Crystal & Symmetry & Case & Method & Mean radial shift ⟨Δr⟩ of the defect's first neighbours (negative if inward) [Å] & Largest displacement of a host atom [Å] \\
\hline
ordered WS₀.₅Se₁.₅ & #156 & V_S (q = 0) center, 24 atoms per supercell & PBE+D3(BJ) & -0.046 & 0.054 \\
ordered In₀.₆Ga₀.₄P₀.₈As₀.₂ & #8 & As_P (q = 0) center (site 4 of 4), 30 atoms per supercell & DFT-PBEsol & 0.065 & 0.066 \\
Li₂ZrTeO₆ & #146 & V_Zr (q = 0) center, 40 atoms per supercell & DFT-r2SCAN & 0.058 & 2.414 \\
In₅AlAs₆ & #1 & Al_As (q = 0) center (site 1 of 6), 36 atoms per supercell & DFT-r2SCAN & 0.030 & 0.146 \\
ordered Ga₀.₂₅Al₀.₇₅N & #8 & V_N (q = 0) center (site 1 of 4), (001) biaxial strain ε = -2.25% (a {10-11} plane of the underlying hexagonal structure), 32 atoms per cell & DFT-PBEsol & -0.044 & 0.108 \\
tetragonal WSi₂ & - & V_Si (q = 0) center, 27 atoms per supercell & DFT (LDA) & -0.013 & 0.138 \\
BiVP₂Br₂ & #6 & Bi_V (q = 0) center, 24 atoms per supercell & PBE+D3(BJ) & 0.512 & 0.577 \\
PtPBr & #156 & Pt_Br (q = 0) center, 27 atoms per supercell & rev-vdW-DF2 & 0.044 & 0.071 \\